r²SCAN gives La2AsTe (P4/mmm, no. 123) a lattice parameter along the a axis of 4.491 angstrom and a unit cell dimension c of 6.340 angstrom.

r²SCAN gives a Se substitutional on P (site 3 of 3) in La2Ni4GeP3 (Cmm2, no. 35) (1-in-9 replacement) a substitutional energy of 0.30 eV.

LDA gives ordered In0.8Ga0.2As0.8Sb0.2 (010) (Cm, no. 8) (thickness t = 8.6 Å) an ionization potential (IP) of 4.96 eV.

HSE06 predicts that Mg8Ga (001) (I4/mmm, no. 139) (thickness t = 4.4 Å) has a calculated band-gap energy of 0.00 eV.

HSEsol gives Ta4NiP (101) (P4/mcc, no. 124) (thickness t = 3.8 Å) a density of states N(E) averaged over approximately EF ± 0.2 eV of 0.543 states/eV per atom.

LDA predicts that the neutral Pt vacancy (site 2 of 3) in Y2Pt4CuGe3 (P-4m2, no. 115) (calculated in a cell of 30 atoms) has a density of states N(E) averaged over approximately EF ± 0.4 eV of 0.536 states/eV per atom.

r²SCAN predicts that cotunnite-type MnF2 (001) (thickness t = 10.3 Å) (remark: not the ground state) has an E_vac − E_CBM of 3.44 eV.

optB86b-vdW gives a 2D form of SnPtS2Se2 (Cm, no. 8) (2L) a calculated smallest valence-to-conduction band gap at the same k-point of 1.050 eV.